Simulation summary

Task: estimate the MACE-MPA-0+D3(BJ) (machine-learned potential) result for Ge2InO7Sc in C2, no. 5.
Answer: Hill shear modulus 48.79 GPa, Young's modulus E in the Hill approximation 130.9 GPa, Poisson's ratio (Hill) 0.342, polycrystalline longitudinal elastic wave velocity vl 6.459 km s⁻¹, transverse sound velocity vt of the polycrystalline aggregate 3.168 km s⁻¹ and elastic Debye temperature θD 451.1 K